Simulation summary

compound  space group  functional  result
triclinic ZnGeSiO5  P1  r2SCAN  volume 11.4 Å³ per atom
(111)-oriented cubic Mn4Nb3ZrSb4 surface  P-43m  PBEsol  surface energy 1.76 J/m²